First-principles data

Crystal & Space group & Case & Method & Remark & Result \\
\hline
1T-PtS$_2$ & - & - & optB88-vdW & doubtful & orientationally averaged effective hole mass (harmonic average) 0.900 m_0 \\
PbGe$_4$SiN$_8$ & I$\bar{4}$, #82 & +0.8% uniaxial strain along [001] & PET-OMat-S (machine-learned potential) & - & volume 12 Å^3/atom \\
NbSnS4 & Pmmn & - & r2SCAN+D3(BJ) & - & crystallographic density D$_x$ 4.363 g/cm³; mean nearest-neighbour (NN) spacing 2.504 angstrom; length of lattice vector a 3.475 angstrom; b 12.13 angstrom; c-axis lattice parameter 6.134 angstrom; avg. NN distance at the Nb site (6 neighbors) 2.485 angstrom \\
Pb$_2$LaNbO$_6$ & C2/m, #12 & - & DFT (r2SCAN) & - & orientationally averaged effective hole mass (harmonic average) 0.879 m_0 \\